MnHg<sub>2</sub>F<sub>6</sub> [C2/m, no. 12] by r2SCAN+U+rVV10 => mass density 6.88 g/cm^3, energy relative to competing phases 100 meV per atom, Fermi-level density of states 0.12 per eV per atom